crystal & system & theory & remark & Zn 1s binding energy shift in the initial-state approximation, relative to the Zn mean in the pristine film [eV] & initial-state Zn 1s core-level binding energy shift relative to the same atom in the defect-free structure [eV] \\
\hline
am-InGaZnO₄ & Zn atom (neighbours O at 1.88, 1.88 and 1.89 Å; nearest metal Zn at 3.07 Å; 2.21 Å from the defect) at an O vacancy (charge +2; the missing O was bonded to 2 In and 2 Zn; nearest metals Zn at 2.2 Å, In at 2.3 Å, In at 2.4 Å, Zn at 2.5 Å and Zn at 3.4 Å) & DFT (r2SCAN) & not checked against measurements; a learned potential made the glass; without the cell's charged background, about 0.2 eV higher per unit of positive charge; with the core hole its sign may differ & 0.76 & 1.12 \\